First-principles data

MnFeCo3Ni3 [R-3m] (-0.75% biaxial strain in the (0001) plane) was studied in DFT-PBEsol, where its lattice constant a equals 4.890 Å, its lattice constant c equals 12.22 Å, its density equals 9.126 g/cm³, its mean distance to the nearest neighbour equals 2.445 Å, its shortest distance from Co to its first shell of neighbours equals 2.445 Å and its longest distance from Co to its first shell of neighbours equals 2.478 Å.
Within DFT-r2SCAN, AlPN2 [Pmma] (remark: doubtful: it includes the strain energy of another functional's geometry) is found to have an energy of formation of -0.2 eV/atom.